kesterite-type Cu₂ZnSiTe₄, temperature: 600, bands: hse06, doping: 19 by Boltzmann transport at a constant relaxation time (r²SCAN's bands fitted to HSE06's, with spin-orbit coupling) => thermoelectric power from the band structure alone for 10¹⁹ electrons/cm³ at 600 K -318 μV/K, conductivity effective mass m*_c for 10¹⁹ cm⁻³ n-type doping at 600 K 0.38 m_e, electron Fermi-surface complexity factor (carrier density 10¹⁹ cm⁻³, T = 600 K) 1.9, maximum n-type power factor at 600 K (τ = 10 fs) 16.5 μW/(cm K²), best-axis power factor S²σ at optimal electron doping at 600 K for a relaxation time of 10 fs 23.8 μW/(cm K²), best-to-worst-axis S²σ ratio at 600 K, at the electron concentration that maximises the best-axis S²σ 4.9
monoclinic HgGa₄Sb₄Te (Cm), temperature: 600, bands: hse06, doping: 19 by Boltzmann transport at a constant relaxation time (r²SCAN's bands fitted to HSE06's, with spin-orbit coupling) => thermoelectric power from the band structure alone for 10¹⁹ electrons/cm³ at 600 K -130 μV/K, conductivity effective mass m*_c for 10¹⁹ cm⁻³ n-type doping at 600 K 0.08 m_e, electron Fermi-surface complexity factor (carrier density 10¹⁹ cm⁻³, T = 600 K) 1.7, maximum n-type power factor at 600 K (τ = 10 fs) 29.5 μW/(cm K²), best-axis power factor S²σ at optimal electron doping at 600 K for a relaxation time of 10 fs 31.9 μW/(cm K²), best-to-worst-axis S²σ ratio at 600 K, at the electron concentration that maximises the best-axis S²σ 1.1
monoclinic BaSe₂S (P2₁), temperature: 600, bands: hse06, doping: 19 by Boltzmann transport at a constant relaxation time (r²SCAN's bands fitted to HSE06's, with spin-orbit coupling) => thermoelectric power from the band structure alone for 10¹⁹ electrons/cm³ at 600 K -403 μV/K, conductivity effective mass m*_c for 10¹⁹ cm⁻³ n-type doping at 600 K 0.82 m_e, electron Fermi-surface complexity factor (carrier density 10¹⁹ cm⁻³, T = 600 K) 1.7, maximum n-type power factor at 600 K (τ = 10 fs) 26.8 μW/(cm K²), best-axis power factor S²σ at optimal electron doping at 600 K for a relaxation time of 10 fs 35.6 μW/(cm K²), best-to-worst-axis S²σ ratio at 600 K, at the electron concentration that maximises the best-axis S²σ 1.5
monoclinic Cu₂MgIn₂S₅ (Cm), temperature: 600, bands: hse06, doping: 19 by Boltzmann transport at a constant relaxation time (r²SCAN's bands fitted to HSE06's, with spin-orbit coupling) => thermoelectric power from the band structure alone for 10¹⁹ electrons/cm³ at 600 K -187 μV/K, conductivity effective mass m*_c for 10¹⁹ cm⁻³ n-type doping at 600 K 0.23 m_e, electron Fermi-surface complexity factor (carrier density 10¹⁹ cm⁻³, T = 600 K) 0.8, maximum n-type power factor at 600 K (τ = 10 fs) 4.6 μW/(cm K²), best-axis power factor S²σ at optimal electron doping at 600 K for a relaxation time of 10 fs 5.0 μW/(cm K²), best-to-worst-axis S²σ ratio at 600 K, at the electron concentration that maximises the best-axis S²σ 1.2
monoclinic ordered SnTe₀.₂₅S₀.₇₅ (Pm), temperature: 600, bands: hse06, doping: 19 by Boltzmann transport at a constant relaxation time (r²SCAN's bands fitted to HSE06's, with spin-orbit coupling) => thermoelectric power from the band structure alone for 10¹⁹ electrons/cm³ at 600 K -389 μV/K, conductivity effective mass m*_c for 10¹⁹ cm⁻³ n-type doping at 600 K 0.55 m_e, electron Fermi-surface complexity factor (carrier density 10¹⁹ cm⁻³, T = 600 K) 2.5, maximum n-type power factor at 600 K (τ = 10 fs) 29.9 μW/(cm K²), best-axis power factor S²σ at optimal electron doping at 600 K for a relaxation time of 10 fs 56.3 μW/(cm K²), best-to-worst-axis S²σ ratio at 600 K, at the electron concentration that maximises the best-axis S²σ 2.7
rhombohedral Sb₂TeSe₂ (R3m), temperature: 600, bands: hse06, doping: 19 by Boltzmann transport at a constant relaxation time (r²SCAN's bands fitted to HSE06's, with spin-orbit coupling) => thermoelectric power from the band structure alone for 10¹⁹ electrons/cm³ at 600 K -208 μV/K, conductivity effective mass m*_c for 10¹⁹ cm⁻³ n-type doping at 600 K 0.25 m_e, electron Fermi-surface complexity factor (carrier density 10¹⁹ cm⁻³, T = 600 K) 1.0, maximum n-type power factor at 600 K (τ = 10 fs) 8.3 μW/(cm K²), best-axis power factor S²σ at optimal electron doping at 600 K for a relaxation time of 10 fs 32.7 μW/(cm K²), best-to-worst-axis S²σ ratio at 600 K, at the electron concentration that maximises the best-axis S²σ 1.1
CdI2-type SiS₂ (P3̄m1), temperature: 600, bands: hse06, doping: 19 by Boltzmann transport at a constant relaxation time (r²SCAN's bands fitted to HSE06's, with spin-orbit coupling) => thermoelectric power from the band structure alone for 10¹⁹ electrons/cm³ at 600 K -455 μV/K, conductivity effective mass m*_c for 10¹⁹ cm⁻³ n-type doping at 600 K 0.37 m_e, electron Fermi-surface complexity factor (carrier density 10¹⁹ cm⁻³, T = 600 K) 9.9, maximum n-type power factor at 600 K (τ = 10 fs) 63.9 μW/(cm K²), best-axis power factor S²σ at optimal electron doping at 600 K for a relaxation time of 10 fs 92.5 μW/(cm K²), best-to-worst-axis S²σ ratio at 600 K, at the electron concentration that maximises the best-axis S²σ 13.9
rhombohedral CuGePS (R3m), temperature: 600, bands: hse06, doping: 19 by Boltzmann transport at a constant relaxation time (r²SCAN's bands fitted to HSE06's, with spin-orbit coupling) => thermoelectric power from the band structure alone for 10¹⁹ electrons/cm³ at 600 K -366 μV/K, conductivity effective mass m*_c for 10¹⁹ cm⁻³ n-type doping at 600 K 0.29 m_e, electron Fermi-surface complexity factor (carrier density 10¹⁹ cm⁻³, T = 600 K) 5.1, maximum n-type power factor at 600 K (τ = 10 fs) 36.2 μW/(cm K²), best-axis power factor S²σ at optimal electron doping at 600 K for a relaxation time of 10 fs 49.4 μW/(cm K²), best-to-worst-axis S²σ ratio at 600 K, at the electron concentration that maximises the best-axis S²σ 4.5